Simulation summary

Interstitial Mg diffusion in orthorhombic TiSi₂ [Cmcm] (cell edges ordered a < c < b) was studied in r2SCAN, where its Mg magnetic moment at the saddle point equals 0 μB, its saddle-point relaxation volume equals 29.0 Å^3, its minimum Mg-Si distance at the transition state equals 2.32 angstrom and its minimum Mg-Ti distance at the transition state equals 2.56 angstrom.